DFT results

- MoNi14Ga [P4/mmm], neutral Ni vacancy (site 2 of 5), 32-atom cell: r2SCAN meta-GGA density of electronic states g(E) within roughly 0.4 eV on either side of the Fermi level 0.940 states/eV per atom, spin polarisation near the Fermi level -56.24 %, net μ_spin per cell 12.37 μ_B, largest atomic spin magnetic moment 0.958 μ_B
- Y2NiSi3 [P6/mmm], neutral nickel-on-silicon antisite defect (NiSi), 24-site supercell: r2SCAN meta-GGA density of electronic states g(E) within roughly 0.4 eV on either side of the Fermi level 0.469 states/eV per atom
- L12 Ni3Ge, tin substituting for germanium (SnGe), 1 of 8 replaced: WC density of electronic states g(E) within roughly 0.4 eV on either side of the Fermi level 0.728 states/eV per atom
- Pd2Cd5In [P3m1]: AM05 density of electronic states g(E) within roughly 0.4 eV on either side of the Fermi level 0.310 states/eV per atom
- RhCoNi4Al6 [Pmm2], gold substituting for nickel (AuNi) (site 4 of 4), 1 of 8 replaced: BEEF-vdW density of electronic states g(E) within roughly 0.4 eV on either side of the Fermi level 0.478 states/eV per atom, spin polarisation near the Fermi level -5.58 %, net μ_spin per cell 1.528 μ_B, largest atomic spin magnetic moment 0.663 μ_B
- Nb2Se3Te [P-6m2], arsenic substituting for tellurium (AsTe), 1 of 6 replaced: rVV10 density of electronic states g(E) within roughly 0.4 eV on either side of the Fermi level 0.811 states/eV per atom
- TiTaCo3Cu [R3m]: DFT-LDA density of electronic states g(E) within roughly 0.4 eV on either side of the Fermi level 1.337 states/eV per atom
- GeSi5C6 [Cm], Al substituting for Si (site 4 of 5), 6.67% Al: rVV10 density of electronic states g(E) within roughly 0.4 eV on either side of the Fermi level 0.074 states/eV per atom
- dicobalt boride [I4/mcm], vanadium substituting for cobalt, 6.25% V substitution: DFT (PBEsol) density of electronic states g(E) within roughly 0.4 eV on either side of the Fermi level 1.018 states/eV per atom, spin polarisation near the Fermi level -37.43 %, net μ_spin per cell 11.54 μ_B, largest atomic spin magnetic moment 1.276 μ_B
- Sc3Sb2Te [P63/mmc], P substituting for Te, 1 in 6: rev-vdW-DF2 density of electronic states g(E) within roughly 0.4 eV on either side of the Fermi level 0.412 states/eV per atom
- CaC2-type yttrium dicarbide, selenium substituting for carbon (SeC), 1 of 16 replaced: r2SCAN meta-GGA density of electronic states g(E) within roughly 0.4 eV on either side of the Fermi level 0.235 states/eV per atom
- VIr7 [Fm-3m], neutral oxygen at an interstitial site (O_i), 32-site supercell: HISS density of electronic states g(E) within roughly 0.4 eV on either side of the Fermi level 0.514 states/eV per atom
- Hf3Zr2S6Te4 [P1]: BEEF-vdW density of electronic states g(E) within roughly 0.4 eV on either side of the Fermi level 0.222 states/eV per atom
- 1T-PtSe2 [P-3m1], neutral Pt interstitial, 27-atom cell: OFR2 density of electronic states g(E) within roughly 0.4 eV on either side of the Fermi level 0.343 states/eV per atom
- Au2Cu2Sn [I4mm]: DFT (PBEsol) density of electronic states g(E) within roughly 0.4 eV on either side of the Fermi level 0.294 states/eV per atom
- AuCu3 [I4/mmm], lithium substituting for copper (LiCu) (site 1 of 2), 1 of 24 replaced: DFT (PBEsol) density of electronic states g(E) within roughly 0.4 eV on either side of the Fermi level 0.297 states/eV per atom
- W3Ti5Si8 [Pmm2], neutral Si vacancy (site 2 of 4), 32-atom cell: r2SCAN meta-GGA density of electronic states g(E) within roughly 0.4 eV on either side of the Fermi level 0.579 states/eV per atom
- Hf2Se3Te [C2/m]: HSE06+D3(BJ) density of electronic states g(E) within roughly 0.4 eV on either side of the Fermi level 0.092 states/eV per atom
- CaNi4Si6 [I-42m]: r²SCAN-L density of electronic states g(E) within roughly 0.4 eV on either side of the Fermi level 0.351 states/eV per atom
- CaAg2ZnF8 [C2/m]: HSE03 density of electronic states g(E) within roughly 0.4 eV on either side of the Fermi level 0.395 states/eV per atom
- 2H-NbS2 [P63/mmc], Cl substituting for S, 1 in 16: r²SCAN+D3(BJ) (remark: doubtful: the cells may differ in a second way, such as a distortion that only some of them made, so their differences needn't come from the stated change) density of electronic states g(E) within roughly 0.4 eV on either side of the Fermi level 0.556 states/eV per atom
- Ti8C3N4 [C2/m], neutral Ti vacancy (next to 3 C and 2 N), 30-atom cell: r2SCAN meta-GGA density of electronic states g(E) within roughly 0.4 eV on either side of the Fermi level 0.304 states/eV per atom
- Ba3Pd3Cu [C2/m]: HSE06 hybrid DFT density of electronic states g(E) within roughly 0.4 eV on either side of the Fermi level 0.301 states/eV per atom
- MgZrRhZn [F-43m]: DFT (PBEsol) density of electronic states g(E) within roughly 0.4 eV on either side of the Fermi level 0.647 states/eV per atom
- Co5Pt7 [Cm], Ni substituting for Co (site 4 of 5), 1 in 15: r²SCAN+rVV10 density of electronic states g(E) within roughly 0.4 eV on either side of the Fermi level 0.823 states/eV per atom, spin polarisation near the Fermi level -47.79 %, net μ_spin per cell 36.74 μ_B, largest atomic spin magnetic moment 2.223 μ_B
- Pt2Ge [I4/mmm]: DFT-LDA density of electronic states g(E) within roughly 0.4 eV on either side of the Fermi level 0.286 states/eV per atom
- ZrNb2N3 [R32], neutral zirconium-on-niobium antisite defect (ZrNb) (site 2 of 2), 48-site supercell: HSE12 density of electronic states g(E) within roughly 0.4 eV on either side of the Fermi level 0.237 states/eV per atom
- Pt5SSe5Te4 [P3m1]: r²SCAN+rVV10 density of electronic states g(E) within roughly 0.4 eV on either side of the Fermi level 0.301 states/eV per atom
- Ta5TiC5Si [Cm]: r²SCAN+D3(BJ)-ATM+SOC density of electronic states g(E) within roughly 0.4 eV on either side of the Fermi level 0.317 states/eV per atom
- MnCoPd6 [P4/mmm], neutral cobalt vacancy defect (VCo), 32-site supercell: r2SCAN meta-GGA density of electronic states g(E) within roughly 0.4 eV on either side of the Fermi level 0.812 states/eV per atom, spin polarisation near the Fermi level -32.16 %, net μ_spin per cell 30.75 μ_B, largest atomic spin magnetic moment 4.247 μ_B
- Ti6Ga2C [Fm-3m], aluminum substituting for gallium (AlGa), 1 of 8 replaced: HSE06 hybrid DFT density of electronic states g(E) within roughly 0.4 eV on either side of the Fermi level 0.666 states/eV per atom, spin polarisation near the Fermi level -18.97 %, net μ_spin per cell 11.72 μ_B, largest atomic spin magnetic moment 0.307 μ_B
- IrCu2 [P-3m1], silver substituting for copper (AgCu), 1 of 18 replaced: DFT-LDA density of electronic states g(E) within roughly 0.4 eV on either side of the Fermi level 0.678 states/eV per atom